Computed values

Crystal, Space group, System, Method, Remark, Surface energy per unit area [J/m^2]
(100)-oriented zircon-type EuCrO4 surface, -, 10.9 Å film, r2SCAN, -, 0.45
(100)-oriented SrAgGe3 surface, I4mm, 4.5 Å film, r2SCAN, -, 0.61
(100)-oriented In4GaAs5 surface, I-4m2, 4.2 Å film, r2SCAN, -, 0.48
TlHBr2, I4/mcm, "(100) surface, 11.0 Å film", HSE06, doubtful: the reference from which the result counts may be unsound, 0.05
(110)-oriented Sc3RhGa2 surface, P4/mmm, 4.6 Å film, r2SCAN, -, 1.40
(11-20)-oriented Cu2FeAlO4 surface, P-3m1, 7.0 Å film, rigid-ion Morse (force field), -, 1.68
(10-10)-oriented NbV5 surface, P-3m1, 14.8 Å film, PET-OMat-S (machine-learned potential), -, 2.43
CaBi2O4, C2/m, "(001) surface, 6.1 Å film", WC, doubtful: it includes the strain energy of another functional's geometry, 0.33
(100)-oriented Ca3Ag2 surface, P4/mbm, 12.0 Å film, HSE06, doubtful: it includes the strain energy of another functional's geometry, 0.64
(11-20)-oriented CaYPd4Al2 surface, P-6m2, 4.3 Å film, PBEsol, -, 1.34
(001)-oriented Nb2O2F3 surface, C2/c, 13.4 Å film, HSE06, doubtful: it includes the strain energy of another functional's geometry, 0.85
chalcopyrite AgInSe2, I-42d, "(110) surface, 6.4 Å film", PBEsol, -, 0.33
(100)-oriented IrAl3 surface, P42/mnm, 13.1 Å film, HSE06, doubtful: it includes the strain energy of another functional's geometry, 2.09
(110)-oriented NbPtSi surface, Pnma, 9.8 Å film, HSE06, doubtful: it includes the strain energy of another functional's geometry, 2.46
(100)-oriented YZrAs surface, I4/mmm, 4.0 Å film, HSE06, doubtful: it includes the strain energy of another functional's geometry, 1.46
(11-20)-oriented AsTe2 surface, P-3m1, 14.5 Å film, HISS, doubtful: it includes the strain energy of another functional's geometry, 0.17
(11-20)-oriented Cr2NbMoN4 surface, P3m1, 4.2 Å film, MACE-MPA-0 (machine-learned potential), -, 1.96
Y7Pt2Se2, Imm2, "(010) surface, 7.5 Å film", MACE-MPA-0 (machine-learned potential), -, 1.21
(11-20)-oriented YScAl2N4 surface, R3m, 6.2 Å film, PBEsol, -, 2.10
(100)-oriented CaPt3P surface, I4mm, 4.0 Å film, r2SCAN+SOC, -, 1.22
(001)-oriented Ta8Au surface, I4/mmm, 5.1 Å film, PET-OMAD-S (machine-learned potential), -, 2.70
(10-11)-oriented IrRhPd surface, P-3m1, 9.2 Å film, r2SCAN, -, 2.20
(100)-oriented Co3Pt surface, I4/mmm, 5.4 Å film, HSE06, doubtful: it includes the strain energy of another functional's geometry, 1.60
(101)-oriented HfSb2 surface, I4/mcm, 11.3 Å film, sX-LDA, doubtful: it includes the strain energy of another functional's geometry, 1.33